Simulation summary

| Crystal | Symmetry | Functional | Theoretical band gap Eg [eV] |
|---|---|---|---|
| AlPSe4 | I-4 | DFT (PBEsol) | 1.04 |